## Rb2CaSnO4 in P2/m, #10
r2SCAN+D3(BJ) results
V/N: 16 A^3/atom

## CaLaZnSbO6 in Cm, #8
HISS+SOC results
V/N: 12 A^3/atom